Computed values

At the DFT-r2SCAN level, Zr15N16 (P-1, No. 2) shows a shear modulus of 155 GPa and a Young's modulus of 385 GPa. At the an optimally tuned hybrid (PBE-based, with a spin-orbit correction) level, AlTaBr8 (Cmcm, No. 63) shows a calculated excess of the least direct gap over the band gap, by the optimally tuned hybrid of 0.05 eV.